Calculated properties

With TASK, we obtain for a vacant S site near the interface between a monolayer of MoS2 and its h-BN overlayer (distance to interface 1 = 1.5 Å, in 1L-MoS2) (remark: one site in one model; one charge is only metastable; includes a wider rearrangement of the stack; a broken-symmetry spin state; the same calculation in HSE06 missed its lab check) a -1/-2 transition energy above the valence-band top of single-layer MoS2 of 2.13 eV.
Calculations on an S vacancy with 2 F atoms added near the interface between amorphous HfO2 and monolayer MoS2 (distance to interface 1 = 1.5 Å, in 1L-MoS2) with TASK (remark: one site in one model; one charge is only metastable; the defect moves or rebonds away from this site; includes a wider rearrangement of the stack; involves a charge at which the stack's own anions bond to each other; the same calculation in HSE06 missed its lab check) yield a +2/0 transition energy above the valence-band top of single-layer MoS2 of -0.09 eV.
With TASK, we obtain for S on O's site near the interface of amorphous Al2O3 on monolayer MoS2 (3.6 Å into the amorphous Al2O3 from interface 1, at a site bonded to 3 Al) (remark: one site in one model; a metastable level in HSE06; not converged with the cell's size; the same calculation in HSE06 missed its lab check) a +1/0 transition energy above the valence-band top of single-layer MoS2 of 0.19 eV.
Calculations on interstitial H near the interface of amorphous SiO2 on monolayer MoS2 (0.4 Å into the monolayer MoS2 from interface 2, bonded to 1 O at charge +1, bonded to 1 S at charge -1) with TASK (remark: one site in one model; a metastable level in HSE06; includes a wider rearrangement of the stack; the same calculation in HSE06 missed its lab check) yield a +1/0 transition energy above the valence-band top of single-layer MoS2 of 1.69 eV.